AgRhSe2 in C2/m was studied in r2SCAN, where its valence-band separation E_v1 − E_v2 equals 0.17 eV. Within r2SCAN+rVV10 shifted to the HSE06 gap, C12H12N6O4 in P-1 is found to have a long-wavelength limit of the optical refractive index n_∞ of 1.76, a high-frequency relative permittivity of 3.11, an index of refraction n for 589 nm light of 1.81, a birefringence in the long-wavelength limit of 0.550, a birefringence Δn at 589 nm of 0.613 and an Abbe no. of 22. Nb2CuSb3 in P-4m2 was studied in r2SCAN, where its N(E_F) including spin-orbit coupling equals 0.55 per eV per atom. Within r2SCAN, MgTiNb in P4/nmm is found to have a plasma energy of 3.74 eV, a v_F,rms of 3.52 ×10⁵ m/s, a λ × ρ_0 of 12.9 ×10⁻¹⁶ Ω m², a smallest intraband plasma frequency of 3.39 eV, a maximum Drude plasma frequency of 3.90 eV and a ρ × λ (best axis) of 11.9 ×10⁻¹⁶ Ω m². Within r2SCAN+rVV10, C7H13BF3N in P21/m is found to have an effective hole mass along a direction tilted 12° from the c axis of 6.8 m₀, a m_h at 12° to the (100) plane normal of 9.3 m₀ and an effective hole mass parallel to b of 11 m₀. NaAgMgF4 in Imma was studied in r2SCAN, where its V_zz(Na) equals 1.35 ×10²¹ V/m², its Na quadrupolar asymmetry parameter η_Q equals 0.93, its Na quadrupolar coupling magnitude equals 3.41 MHz, its highest zero-field quadrupole resonance frequency of the Na nuclei equals 1.93 MHz, its V_zz(Ag) equals 3.90 ×10²¹ V/m² and its Ag quadrupolar asymmetry parameter η_Q equals 0.53. CaIrPt in Imma was studied in r2SCAN, where its calcium 3d density of states at the Fermi energy per eV per calcium atom equals 0.093, its iridium 5d density of states at the Fermi energy per eV per iridium atom equals 0.90 and its platinum 5d density of states at the Fermi energy per eV per platinum atom equals 0.34. Within r2SCAN+rVV10, CsTl2LaI6 in R3 is found to have an E_f of -1.30 eV per atom. KCdIn6 in P4/mmm was studied in r2SCAN, where its interband contribution to ε_2 at 3 eV equals 12 and its interband contribution to ε_2 at 5 eV equals 2.6. Within r2SCAN, HfTiIrPd in F-43m is found to have a real part of the dielectric function at 633 nm of -4.2 and an imaginary dielectric function ε_2(633 nm) of 10. YRh4Ge6 in I-42m was studied in r2SCAN, where its Y 4d PDOS per atom integrated over occupied states equals 1.9, its occupied Y 4d band centre relative to E_F equals -3.49 eV, its Rh 4d PDOS per atom integrated over occupied states equals 8.4, its occupied Rh 4d band centre relative to E_F equals -3.66 eV, its Ge 4s PDOS per atom integrated over occupied states equals 1.4 and its occupied Ge 4s band centre relative to E_F equals -9.34 eV. Within r2SCAN, HfFe3P2 in C2/m is found to have a volume per atom of 12.5 A^3/atom.